DFT results

| Formula | Symmetry | System | Method | Result |
|---|---|---|---|---|
| CaPtAl | Pnma | - | r2SCAN | formation energy from the elements -1.04 eV/atom |
| GdPdCu₄ | F4̄3m | - | r2SCAN | formation energy from the elements -0.32 eV/atom |
| Li₅Mn₂Fe₃O₁₀ | C2/c | - | r2SCAN+U | theoretical smallest valence-to-conduction band separation at the same k-point 1.54 eV |
| (010)-oriented Nb₅Te surface | Cmmm | - | the study of adsorption in HSE06+D4 (starting from r2SCAN's structures) | E_ads(H) from HSE06+D4 -1.09 eV; E_ads(N) from HSE06+D4 -3.08 eV; E_ads(H) − E_ads(N) (HSE06+D4) 1.99 eV |
| Er₂CuGe₆ | Amm2 | - | r2SCAN | formation energy from the elements -0.42 eV/atom |
| CaI₂ (calcium diiodide) | P3̄m1 | (0001) surface plane | HSE06, as a correction to r2SCAN+rVV10 | IP_HSE06 6.92 eV; HSE06 electron affinity of the most stable surface 2.56 eV |
| Ba(SCN)₂ (barium thiocyanate) | C2/c | - | evGW0 from r2SCAN | smallest direct gap from eigenvalue self-consistent GW0 6.92 eV |
| Mn₂ZnN | Cmcm | - | r2SCAN | max. atomic moment 3.05 μB; saturation magnetic polarisation J_s 0.00 T; abs((N_↑ − N_↓)/(N_↑ + N_↓)) at E_F 0.00 %; ferromagnetic stabilization energy relative to the lowest competing magnetic order -248 meV per magnetic atom |